At the optB88-vdW//rev-vdW-DF2 level, SiHF(ads) → SiF(ads) + H(ads) on NiSi(111) with mixed Ni/Si termination (remark: the same calculation in rev-vdW-DF2 missed its lab check; the surface itself rearranges) shows an activation barrier relative to the adsorbed reactant of 0.54 eV.